{"formula": "gas-phase reaction Te(SiH3)2 → Te(SiH3) + SiH3", "xc": "PBE0-D3(BJ)", "Te-Si distance to the leaving ligand in the reactant [Å]": 2.493, "total Wiberg-Mayer bond order to the leaving ligand": 1.03, "relaxed force constant of the bond that breaks [N/m]": 166, "Bader charge on the leaving ligand in the reactant [e]": 0.44, "electronic dissociation energy to unrelaxed fragments [kJ/mol]": 293}